DFT results

compound; symmetry; system; functional; remark; result
Rh2BaGe2; #139; -; BEEF-vdW; -; density of states within about 0.2 eV of the Fermi level 0.272 states/eV per atom
WTaC2 (11-20) surface; #187; 7.4 Å thick layer; SOGGA; -; density of states within about 0.2 eV of the Fermi level 0.560 states/eV per atom
Co7V; #225; neutral vanadium on the cobalt site (next to 12 Co), supercell size: 32 atoms, chemical potential limit: Co-rich; MACE-MPA-0 (machine-learned potential); -; defect formation energy -0.93 eV
Fe3V2Ta; #123; neutral vanadium vacancy (Vac(V)), 24-atom simulation cell; PBEsol+DMFT; -; "largest lasting moment of a d shell in the paramagnet 0.350 μB; largest instantaneous moment of a d shell 1.843 μB"
NiFe4 (10-11) surface; #166; 8.4 Å thick layer; r²SCAN+rVV10; -; net moment 2.46 μB/atom
Rh4VMg3; #166; gold on the rhodium site (Au(Rh)) (next to 7 Mg, 6 Rh and 1 V), 1 in every 16 substituted; HSEsol; -; density of states within about 0.4 eV of the Fermi level 0.302 states/eV per atom
Bi9La2Sr; #123; neutral bismuth vacancy (V(Bi)) (site 3 of 4), supercell size: 24 atoms, reference: pure elements; MACE-MPA-0 (machine-learned potential); -; defect formation energy 0.55 eV
Zn3Sr; #166; -; MACE-MPA-0 (machine-learned potential); -; bulk modulus 41 GPa
Al3Cu2NiIr2; #35; neutral iridium on the copper site (Ir(Cu)), 32-atom simulation cell; DFT (r2SCAN); -; density of states within about 0.4 eV of the Fermi level 0.488 states/eV per atom
MoCu2Se4; #121; atomically thin sheet, 3L; optB86b-vdW; -; electron affinity 4.45 eV
HgCdS2; #115; -; DFT-LDA; doubtful: it includes the strain energy of another functional's geometry; energy of formation -0.46 eV/atom
MnMoSc2; #99; -; HISS; -; theoretical band gap 0.00 eV